DFT results

VPt6Ag in P4/mmm by r2SCAN → atomic volume 15 Å3/atom
RbAsF₆ in #166 by r2SCAN → atomic volume 16 Å3/atom
BaFeMo2O8 in C2/m by r2SCAN+U → atomic volume 17 Å3/atom
Y₂AgAu in #123 by r2SCAN → atomic volume 23 Å3/atom
Ti4CuC2S in P-6m2 by r2SCAN → atomic volume 13 Å3/atom
Y₂MgPtO₆ in #146 by r2SCAN → atomic volume 12 Å3/atom
NiCo₅O₁₂ in #2 by r2SCAN+U+rVV10 → atomic volume 10 Å3/atom
MgPt₅P in #123 by r2SCAN → atomic volume 15 Å3/atom